First-principles data

tetragonal RbK₂TaTe₄ in I4̄2m, #121 by r²SCAN + spin-orbit coupling -> valence-band spin-orbit splitting ΔSO 0.43 eV, valence-band spin splitting 7 meV, spin-splitting parameter α of the valence band 0.15 eV Å, SOC-induced conduction-band spin splitting 4 meV, spin-splitting coefficient α for conduction electrons 0.09 eV Å
cubic TiAuIn in F4̄3m, #216 by r²SCAN + spin-orbit coupling -> valence-band spin-orbit splitting ΔSO 0.39 eV, valence-band spin splitting 0.00 meV, SOC-induced conduction-band spin splitting 24 meV, spin-splitting coefficient α for conduction electrons 0.44 eV Å
cubic Sr₂GaNbO₆ in Fm3̄m, #225 by r²SCAN + spin-orbit coupling -> valence-band spin-orbit splitting ΔSO 0.018 eV, valence-band spin splitting 0.00 meV, spin-splitting parameter α of the valence band 0.00 eV Å, conduction-band spin-orbit splitting ΔSO 0.10 eV, SOC-induced conduction-band spin splitting 0.00 meV
LiCaAs in Pnma by r²SCAN + spin-orbit coupling -> valence-band spin-orbit splitting ΔSO 0.26 eV, valence-band spin splitting 0.00 meV, spin-splitting parameter α of the valence band 0.00 eV Å, SOC-induced conduction-band spin splitting 0.00 meV, spin-splitting coefficient α for conduction electrons 0.00 eV Å
Rb2NaScBr6 in Fm-3m by r²SCAN + spin-orbit coupling -> valence-band spin-orbit splitting ΔSO 0.26 eV, valence-band spin splitting 0.00 meV, spin-splitting parameter α of the valence band 0.00 eV Å, conduction-band spin-orbit splitting ΔSO 0.028 eV, SOC-induced conduction-band spin splitting 0.00 meV
K2NaIrH6 in Fm-3m by r²SCAN + spin-orbit coupling -> valence-band spin-orbit splitting ΔSO 0.62 eV, valence-band spin splitting 0.00 meV, spin-splitting parameter α of the valence band 0.00 eV Å, SOC-induced conduction-band spin splitting 0.00 meV, spin-splitting coefficient α for conduction electrons 0.00 eV Å
monoclinic ZnSiAsP in Cc, #9 by r²SCAN + spin-orbit coupling -> valence-band spin-orbit splitting ΔSO 0.17 eV, valence-band spin splitting 0.00 meV, spin-splitting parameter α of the valence band 0.20 eV Å, SOC-induced conduction-band spin splitting 0.00 meV
Ag2In2TeSe3 in C2 by r²SCAN + spin-orbit coupling -> valence-band spin-orbit splitting ΔSO 0.32 eV, valence-band spin splitting 7 meV, spin-splitting parameter α of the valence band 0.50 eV Å, SOC-induced conduction-band spin splitting 6 meV, spin-splitting coefficient α for conduction electrons 0.54 eV Å
monoclinic Zn₂Ge₂AsP₃ in C2, #5 by r²SCAN + spin-orbit coupling -> valence-band spin-orbit splitting ΔSO 0.13 eV, valence-band spin splitting 3 meV, spin-splitting parameter α of the valence band 0.23 eV Å, SOC-induced conduction-band spin splitting 1 meV, spin-splitting coefficient α for conduction electrons 0.15 eV Å
cubic Cs₃HTe in Pm3̄m, #221 by r²SCAN + spin-orbit coupling -> valence-band spin-orbit splitting ΔSO 0.69 eV, valence-band spin splitting 0.00 meV, spin-splitting parameter α of the valence band 0.00 eV Å, SOC-induced conduction-band spin splitting 0.00 meV, spin-splitting coefficient α for conduction electrons 0.00 eV Å
orthorhombic CdZnSe₂ in Pmn2₁, #31 by r²SCAN + spin-orbit coupling -> valence-band spin-orbit splitting ΔSO 0.36 eV, valence-band spin splitting 0.00 meV, spin-splitting parameter α of the valence band 0.11 eV Å, SOC-induced conduction-band spin splitting 0.00 meV
cubic NaTl₂IrF₆ in Fm3̄m, #225 by r²SCAN + spin-orbit coupling -> valence-band spin-orbit splitting ΔSO 0.73 eV, valence-band spin splitting 0.00 meV, spin-splitting parameter α of the valence band 0.00 eV Å, SOC-induced conduction-band spin splitting 0.00 meV, spin-splitting coefficient α for conduction electrons 0.00 eV Å
rhombohedral RbAcSe₂ in R3̄m, #166 by r²SCAN + spin-orbit coupling -> valence-band spin-orbit splitting ΔSO 0.43 eV, valence-band spin splitting 0.00 meV, spin-splitting parameter α of the valence band 0.00 eV Å, SOC-induced conduction-band spin splitting 0.00 meV, spin-splitting coefficient α for conduction electrons 0.00 eV Å
cubic silver tetracyanoborate in P4̄3m, #215 by r²SCAN + spin-orbit coupling -> valence-band spin-orbit splitting ΔSO 0.19 eV, valence-band spin splitting 2 meV, SOC-induced conduction-band spin splitting 0.00 meV
LiRhSnO4 in Imma by r²SCAN + spin-orbit coupling -> valence-band spin-orbit splitting ΔSO 0.20 eV, valence-band spin splitting 0.00 meV, spin-splitting parameter α of the valence band 0.00 eV Å, SOC-induced conduction-band spin splitting 0.00 meV, spin-splitting coefficient α for conduction electrons 0.00 eV Å
tetragonal CsRb₂TeF in P4/mmm, #123 by r²SCAN + spin-orbit coupling -> valence-band spin-orbit splitting ΔSO 0.68 eV, valence-band spin splitting 0.00 meV, spin-splitting parameter α of the valence band 0.00 eV Å, SOC-induced conduction-band spin splitting 0.00 meV, spin-splitting coefficient α for conduction electrons 0.00 eV Å
orthorhombic HgCd₂SeS₂ in Cmc2₁, #36 by r²SCAN + spin-orbit coupling -> valence-band spin-orbit splitting ΔSO 0.12 eV, valence-band spin splitting 0.00 meV, SOC-induced conduction-band spin splitting 0.00 meV
tetragonal NaCuIn₂Se₄ in I4̄, #82 by r²SCAN + spin-orbit coupling -> valence-band spin-orbit splitting ΔSO 0.12 eV, valence-band spin splitting 7 meV, spin-splitting parameter α of the valence band 0.16 eV Å, SOC-induced conduction-band spin splitting 0.00 meV, spin-splitting coefficient α for conduction electrons 0.09 eV Å
HfNiPb in F-43m by r²SCAN + spin-orbit coupling -> valence-band spin-orbit splitting ΔSO 0.031 eV, valence-band spin splitting 37 meV, SOC-induced conduction-band spin splitting 14 meV, spin-splitting coefficient α for conduction electrons 0.34 eV Å
cubic K₂SiCl₆ in Fm3̄m, #225 by r²SCAN + spin-orbit coupling -> valence-band spin-orbit splitting ΔSO 0.071 eV, valence-band spin splitting 0.00 meV, spin-splitting parameter α of the valence band 0.00 eV Å, SOC-induced conduction-band spin splitting 0.00 meV, spin-splitting coefficient α for conduction electrons 0.00 eV Å
K2SeBr6 in Fm-3m by r²SCAN + spin-orbit coupling -> valence-band spin-orbit splitting ΔSO 0.27 eV, valence-band spin splitting 0.00 meV, spin-splitting parameter α of the valence band 0.00 eV Å, SOC-induced conduction-band spin splitting 0.00 meV, spin-splitting coefficient α for conduction electrons 0.00 eV Å
half-Heusler ScAuSn by r²SCAN + spin-orbit coupling -> valence-band spin-orbit splitting ΔSO 0.61 eV, valence-band spin splitting 0.00 meV, SOC-induced conduction-band spin splitting 9 meV, spin-splitting coefficient α for conduction electrons 0.30 eV Å
NaSr2LaSe4 in P2/m by r²SCAN + spin-orbit coupling -> valence-band spin-orbit splitting ΔSO 0.35 eV, valence-band spin splitting 0.00 meV, spin-splitting parameter α of the valence band 0.00 eV Å, SOC-induced conduction-band spin splitting 0.00 meV, spin-splitting coefficient α for conduction electrons 0.00 eV Å
rhombohedral YRhF₆ in R3̄, #148 by r²SCAN + spin-orbit coupling -> valence-band spin-orbit splitting ΔSO 0.24 eV, valence-band spin splitting 0.00 meV, spin-splitting parameter α of the valence band 0.00 eV Å, SOC-induced conduction-band spin splitting 0.00 meV, spin-splitting coefficient α for conduction electrons 0.00 eV Å
monoclinic ZnSnSbP in Cc, #9 by r²SCAN + spin-orbit coupling -> valence-band spin-orbit splitting ΔSO 0.37 eV, valence-band spin splitting 41 meV, spin-splitting parameter α of the valence band 1.1 eV Å, SOC-induced conduction-band spin splitting 19 meV, spin-splitting coefficient α for conduction electrons 1.2 eV Å
rhombohedral Mg₄SnSi in R3̄m, #166 by r²SCAN + spin-orbit coupling -> valence-band spin-orbit splitting ΔSO 0.33 eV, valence-band spin splitting 0.00 meV, spin-splitting parameter α of the valence band 0.00 eV Å, SOC-induced conduction-band spin splitting 0.00 meV, spin-splitting coefficient α for conduction electrons 0.00 eV Å
cubic cadmium monosulfide in Pm3̄n, #223 by r²SCAN + spin-orbit coupling -> valence-band spin-orbit splitting ΔSO 0.050 eV, valence-band spin splitting 0.00 meV, spin-splitting parameter α of the valence band 0.00 eV Å, SOC-induced conduction-band spin splitting 0.00 meV, spin-splitting coefficient α for conduction electrons 0.00 eV Å
NaCl-type magnesium selenide by r²SCAN + spin-orbit coupling -> valence-band spin-orbit splitting ΔSO 0.41 eV, valence-band spin splitting 0.00 meV, spin-splitting parameter α of the valence band 0.00 eV Å, SOC-induced conduction-band spin splitting 0.00 meV, spin-splitting coefficient α for conduction electrons 0.00 eV Å
half-Heusler TiPtGe in F4̄3m, #216 by r²SCAN + spin-orbit coupling -> valence-band spin-orbit splitting ΔSO 0.53 eV, valence-band spin splitting 0.00 meV, SOC-induced conduction-band spin splitting 0.00 meV
trigonal BaAg₂Te₂ in P3̄m1, #164 by r²SCAN + spin-orbit coupling -> valence-band spin-orbit splitting ΔSO 0.61 eV, valence-band spin splitting 0.00 meV, spin-splitting parameter α of the valence band 0.00 eV Å, SOC-induced conduction-band spin splitting 0.00 meV, spin-splitting coefficient α for conduction electrons 0.00 eV Å
orthorhombic SrLaAgSe₃ in Cmcm, #63 by r²SCAN + spin-orbit coupling -> valence-band spin-orbit splitting ΔSO 0.25 eV, valence-band spin splitting 0.00 meV, spin-splitting parameter α of the valence band 0.00 eV Å, SOC-induced conduction-band spin splitting 0.00 meV, spin-splitting coefficient α for conduction electrons 0.00 eV Å
double perovskite Ba₂ScSbO₆ by r²SCAN + spin-orbit coupling -> valence-band spin-orbit splitting ΔSO 0.018 eV, valence-band spin splitting 0.00 meV, spin-splitting parameter α of the valence band 0.00 eV Å, SOC-induced conduction-band spin splitting 0.00 meV, spin-splitting coefficient α for conduction electrons 0.00 eV Å